## CuAu-ordered GaInP2
DFT-r2SCAN results
shear modulus: 43.5 GPa
Young's modulus: 110 GPa
Poisson ratio: 0.26
density: 4.47 g/cm³
hydrostatic bulk modulus: 76.8 GPa
universal anisotropy index: 0.51

## Au11Sr3 (Immm)
DFT-r2SCAN results
reflectance (450 nm): 46 %
reflectance (550 nm): 52 %
reflectance (633 nm): 69 %
reflectance (650 nm): 70 %